Calculated properties

* (Ge2O)≡B in place of (Ge2O)≡Ge• near the GeO₂/Ge(001) interface, 0.8 Å from interface 1 on the Ge side: HISS (remark: one site in one model; shallow levels aren't counted) stable charge across the gap of Ge 0.00 e